First-principles data

When conduction electrons in La2Zn6Ge3 (P-62m) is calculated with r2SCAN with spin–orbit coupling (remark: The undoped crystal's own electrons and holes change the coefficient by 10 μV/K or more up to 10²¹ per cm³ at 300 K, up to 10²¹ at 600 K and up to 10²¹ at 900 K, and the second set's often at heavier doping and lower temperature too. Those values hang on the overlap, and on giving electrons and holes the same relaxation time. r2SCAN can close a real gap. HSE06 gives these bands no gap), the Seebeck coefficient (1e+18 cm⁻³ doping, 600 K) is -39 μV/K, the Seebeck coefficient (1e+19 cm⁻³ doping, 600 K) is -40 μV/K, the Seebeck coefficient (1e+20 cm⁻³ doping, 600 K) is -45 μV/K and the Seebeck coefficient (1e+21 cm⁻³ doping, 600 K) is -41 μV/K.
We ran HSE06 with spin–orbit coupling on hole transport in SrCa3Si2 (Pmc21) and found that its Seebeck coefficient (1e+18 cm⁻³ doping, 600 K) is 581 μV/K, its Seebeck coefficient (1e+19 cm⁻³ doping, 600 K) is 385 μV/K, its Seebeck coefficient (1e+20 cm⁻³ doping, 600 K) is 199 μV/K and its Seebeck coefficient (1e+21 cm⁻³ doping, 600 K) is 73 μV/K.
We ran r2SCAN with spin–orbit coupling on conduction electrons in LaY7O12 (I212121) and found that its Seebeck coefficient (1e+18 cm⁻³ doping, 600 K) is -517 μV/K, its Seebeck coefficient (1e+19 cm⁻³ doping, 600 K) is -321 μV/K, its Seebeck coefficient (1e+20 cm⁻³ doping, 600 K) is -143 μV/K and its Seebeck coefficient (1e+21 cm⁻³ doping, 600 K) is -16 μV/K.
When conduction electrons in La3CuGeS7 (P63) is calculated with r2SCAN with spin–orbit coupling, the Seebeck coefficient (1e+18 cm⁻³ doping, 600 K) is -665 μV/K, the Seebeck coefficient (1e+19 cm⁻³ doping, 600 K) is -468 μV/K, the Seebeck coefficient (1e+20 cm⁻³ doping, 600 K) is -274 μV/K and the Seebeck coefficient (1e+21 cm⁻³ doping, 600 K) is -96 μV/K.
When hole transport in elpasolite Rb2KHoF6 (Fm-3m) is calculated with DFT-HSE06 (remark: The holes are so heavy that they may hop rather than move in bands, which the calculation assumes), the Seebeck coefficient (1e+18 cm⁻³ doping, 600 K) is 939 μV/K, the Seebeck coefficient (1e+19 cm⁻³ doping, 600 K) is 740 μV/K, the Seebeck coefficient (1e+20 cm⁻³ doping, 600 K) is 542 μV/K and the Seebeck coefficient (1e+21 cm⁻³ doping, 600 K) is 343 μV/K.
When conduction electrons in Rb2SiF6 (Fm-3m) is calculated with r2SCAN with spin–orbit coupling, the Seebeck coefficient (1e+18 cm⁻³ doping, 600 K) is -504 μV/K, the Seebeck coefficient (1e+19 cm⁻³ doping, 600 K) is -308 μV/K and the Seebeck coefficient (1e+20 cm⁻³ doping, 600 K) is -131 μV/K.
When hole transport in perovskite LaRhO3 is calculated with r2SCAN with spin–orbit coupling (remark: The undoped crystal's own electrons and holes change the coefficient by 10 μV/K or more up to 10¹⁸ per cm³ at 600 K and up to 10¹⁹ at 900 K, and the second set's often at heavier doping and lower temperature too. Those values, of which some even have their sign reversed, hang on the gap, and on giving electrons and holes the same relaxation time. r2SCAN usually makes a gap too narrow. HSE06 gives these bands a gap of 2.12 eV), the Seebeck coefficient (1e+18 cm⁻³ doping, 600 K) is 656 μV/K, the Seebeck coefficient (1e+19 cm⁻³ doping, 600 K) is 529 μV/K, the Seebeck coefficient (1e+20 cm⁻³ doping, 600 K) is 336 μV/K and the Seebeck coefficient (1e+21 cm⁻³ doping, 600 K) is 166 μV/K.
When conduction electrons in SrInAs (Pnma) is calculated with r2SCAN with spin–orbit coupling (remark: The undoped crystal's own electrons and holes change the coefficient by 10 μV/K or more up to 10²⁰ per cm³ at 300 K, up to 10²¹ at 600 K and up to 10²¹ at 900 K, and the second set's often at heavier doping and lower temperature too. Those values hang on the overlap, and on giving electrons and holes the same relaxation time. r2SCAN can close a real gap. HSE06 gives these bands no gap), the Seebeck coefficient (1e+18 cm⁻³ doping, 600 K) is -7 μV/K, the Seebeck coefficient (1e+19 cm⁻³ doping, 600 K) is -8 μV/K, the Seebeck coefficient (1e+20 cm⁻³ doping, 600 K) is -16 μV/K and the Seebeck coefficient (1e+21 cm⁻³ doping, 600 K) is -42 μV/K.
When hole transport in CsSCN (Pnma) is calculated with r2SCAN with spin–orbit coupling, the Seebeck coefficient (1e+18 cm⁻³ doping, 600 K) is 812 μV/K, the Seebeck coefficient (1e+19 cm⁻³ doping, 600 K) is 614 μV/K, the Seebeck coefficient (1e+20 cm⁻³ doping, 600 K) is 415 μV/K and the Seebeck coefficient (1e+21 cm⁻³ doping, 600 K) is 212 μV/K.
We ran r2SCAN with spin–orbit coupling on hole transport in PbFCl-type NdSeF and found that its Seebeck coefficient (1e+18 cm⁻³ doping, 600 K) is 556 μV/K, its Seebeck coefficient (1e+19 cm⁻³ doping, 600 K) is 360 μV/K, its Seebeck coefficient (1e+20 cm⁻³ doping, 600 K) is 174 μV/K and its Seebeck coefficient (1e+21 cm⁻³ doping, 600 K) is 65 μV/K.
We ran HSE06 with spin–orbit coupling on conduction electrons in InGa2AlS6 (C2/c) and found that its Seebeck coefficient (1e+18 cm⁻³ doping, 600 K) is -449 μV/K, its Seebeck coefficient (1e+19 cm⁻³ doping, 600 K) is -267 μV/K, its Seebeck coefficient (1e+20 cm⁻³ doping, 600 K) is -140 μV/K and its Seebeck coefficient (1e+21 cm⁻³ doping, 600 K) is -55 μV/K.
When conduction electrons in AgGe2As3 (Cc) is calculated with HSE06 with spin–orbit coupling, the Seebeck coefficient (1e+18 cm⁻³ doping, 600 K) is 18 μV/K, the Seebeck coefficient (1e+19 cm⁻³ doping, 600 K) is 1 μV/K, the Seebeck coefficient (1e+20 cm⁻³ doping, 600 K) is -89 μV/K and the Seebeck coefficient (1e+21 cm⁻³ doping, 600 K) is -39 μV/K.
When conduction electrons in ZnTe (P6422) is calculated with HSE06 with spin–orbit coupling, the Seebeck coefficient (1e+18 cm⁻³ doping, 600 K) is -459 μV/K, the Seebeck coefficient (1e+19 cm⁻³ doping, 600 K) is -275 μV/K and the Seebeck coefficient (1e+20 cm⁻³ doping, 600 K) is -124 μV/K.
When conduction electrons in cinnabar (HgS) (P3221) is calculated with r2SCAN with spin–orbit coupling, the Seebeck coefficient (1e+18 cm⁻³ doping, 600 K) is -514 μV/K, the Seebeck coefficient (1e+19 cm⁻³ doping, 600 K) is -317 μV/K, the Seebeck coefficient (1e+20 cm⁻³ doping, 600 K) is -140 μV/K and the Seebeck coefficient (1e+21 cm⁻³ doping, 600 K) is -64 μV/K.
When hole transport in struvite-type KMgAsO4·6H2O is calculated with HSE06 with spin–orbit coupling (remark: The holes are so heavy that they may hop rather than move in bands, which the calculation assumes), the Seebeck coefficient (1e+18 cm⁻³ doping, 600 K) is 877 μV/K, the Seebeck coefficient (1e+19 cm⁻³ doping, 600 K) is 678 μV/K, the Seebeck coefficient (1e+20 cm⁻³ doping, 600 K) is 480 μV/K and the Seebeck coefficient (1e+21 cm⁻³ doping, 600 K) is 281 μV/K.
When conduction electrons in BiP3O9 (C2221) is calculated with r2SCAN with spin–orbit coupling, the Seebeck coefficient (1e+18 cm⁻³ doping, 600 K) is -749 μV/K, the Seebeck coefficient (1e+19 cm⁻³ doping, 600 K) is -550 μV/K, the Seebeck coefficient (1e+20 cm⁻³ doping, 600 K) is -352 μV/K and the Seebeck coefficient (1e+21 cm⁻³ doping, 600 K) is -160 μV/K.
We ran r2SCAN with spin–orbit coupling on conduction electrons in α-BaTi(PO4)2 and found that its Seebeck coefficient (1e+18 cm⁻³ doping, 600 K) is -770 μV/K, its Seebeck coefficient (1e+19 cm⁻³ doping, 600 K) is -571 μV/K, its Seebeck coefficient (1e+20 cm⁻³ doping, 600 K) is -372 μV/K and its Seebeck coefficient (1e+21 cm⁻³ doping, 600 K) is -169 μV/K.
When hole transport in Mg(NO3)2 (Pa-3) is calculated with HSE06 with spin–orbit coupling (remark: The holes are so heavy that they may hop rather than move in bands, which the calculation assumes), the Seebeck coefficient (1e+18 cm⁻³ doping, 600 K) is 956 μV/K, the Seebeck coefficient (1e+19 cm⁻³ doping, 600 K) is 758 μV/K, the Seebeck coefficient (1e+20 cm⁻³ doping, 600 K) is 560 μV/K and the Seebeck coefficient (1e+21 cm⁻³ doping, 600 K) is 361 μV/K.
We ran r2SCAN with spin–orbit coupling on conduction electrons in ThTi2O6 (C2/c) (remark: The electrons are so heavy that they may hop rather than move in bands, which the calculation assumes) and found that its Seebeck coefficient (1e+18 cm⁻³ doping, 600 K) is -821 μV/K, its Seebeck coefficient (1e+19 cm⁻³ doping, 600 K) is -623 μV/K, its Seebeck coefficient (1e+20 cm⁻³ doping, 600 K) is -425 μV/K and its Seebeck coefficient (1e+21 cm⁻³ doping, 600 K) is -229 μV/K.
We ran HSE06 with spin–orbit coupling on conduction electrons in scheelite ThGeO4 and found that its Seebeck coefficient (1e+18 cm⁻³ doping, 600 K) is -513 μV/K, its Seebeck coefficient (1e+19 cm⁻³ doping, 600 K) is -319 μV/K, its Seebeck coefficient (1e+20 cm⁻³ doping, 600 K) is -159 μV/K and its Seebeck coefficient (1e+21 cm⁻³ doping, 600 K) is -112 μV/K.
We ran r2SCAN with spin–orbit coupling on conduction electrons in CsMo3S3 (P63/m) (remark: The undoped crystal's own electrons and holes change the coefficient by 10 μV/K or more up to 10²⁰ per cm³ at 300 K, up to 10²⁰ at 600 K and up to 10²⁰ at 900 K, and the second set's often at heavier doping and lower temperature too. Those values hang on the gap, and on giving electrons and holes the same relaxation time. r2SCAN usually makes a gap too narrow. HSE06 gives these bands a gap of 0.02 eV) and found that its Seebeck coefficient (1e+18 cm⁻³ doping, 600 K) is -2 μV/K, its Seebeck coefficient (1e+19 cm⁻³ doping, 600 K) is -3 μV/K, its Seebeck coefficient (1e+20 cm⁻³ doping, 600 K) is -5 μV/K and its Seebeck coefficient (1e+21 cm⁻³ doping, 600 K) is -25 μV/K.
When conduction electrons in Al2WO6 (P42/mnm) is calculated with r2SCAN with spin–orbit coupling, the Seebeck coefficient (1e+18 cm⁻³ doping, 600 K) is -610 μV/K, the Seebeck coefficient (1e+19 cm⁻³ doping, 600 K) is -412 μV/K, the Seebeck coefficient (1e+20 cm⁻³ doping, 600 K) is -222 μV/K and the Seebeck coefficient (1e+21 cm⁻³ doping, 600 K) is -77 μV/K.
We ran r2SCAN with spin–orbit coupling on hole transport in Ba2Ag2TeSF2 (P4mm) and found that its Seebeck coefficient (1e+18 cm⁻³ doping, 600 K) is 595 μV/K, its Seebeck coefficient (1e+19 cm⁻³ doping, 600 K) is 397 μV/K, its Seebeck coefficient (1e+20 cm⁻³ doping, 600 K) is 207 μV/K and its Seebeck coefficient (1e+21 cm⁻³ doping, 600 K) is 91 μV/K.
When hole transport in K2GeSe3 (P-1) is calculated with HSE06 with spin–orbit coupling, the Seebeck coefficient (1e+18 cm⁻³ doping, 600 K) is 718 μV/K, the Seebeck coefficient (1e+19 cm⁻³ doping, 600 K) is 520 μV/K, the Seebeck coefficient (1e+20 cm⁻³ doping, 600 K) is 322 μV/K and the Seebeck coefficient (1e+21 cm⁻³ doping, 600 K) is 134 μV/K.